DFT results

Compound, Space group, Method, Magnetic moment [Bohr magnetons per atom]
triclinic CdSnGeAsP, #1, r2SCAN+rVV10, 0.00